Calculated properties

compound, system, functional, remark, "ΔE_B(Zn 1s, initial state) with respect to the pristine-film Zn average [eV]", initial-state ΔBE(Zn 1s) vs. the same atom without the defect [eV]
InGaZnO₄ in the amorphous phase, "Zn atom (neighbours O at 1.93, 1.95, 1.97 and 2.11 Å; nearest metal Ga at 2.87 Å; 2.52 Å from the defect) at interstitial H (charge +1; as a hydroxyl; nearest metals Zn at 2.5 Å, Zn at 2.5 Å, In at 2.6 Å, In at 2.8 Å and In at 3.1 Å)", r2SCAN, "not checked against measurements; a learned potential made the glass; includes a lasting rearrangement of the glass; without the cell's charged background, about 0.2 eV higher per unit of positive charge; with the core hole its sign may differ", 0.10, -0.43